Mg3VS4 (Cmmm) was studied in the spin-polarised Bethe-Salpeter equation (on G0W0's levels from HSE06), where its energy of the lowest d-d exciton by the Bethe-Salpeter equation equals 1.30 eV.